First-principles data

We ran r2SCAN on the (11-20) surface of BaIrNiZn (R3m) (8.5 Å film) and found that its surface energy is 1.19 J/m².
We ran rev-vdW-DF2 on the (001) Al3Ag8 surface (C2/m) (10.1 Å film) (remark: doubtful: it includes the strain energy of another functional's geometry) and found that its surface energy is 1.26 J/m².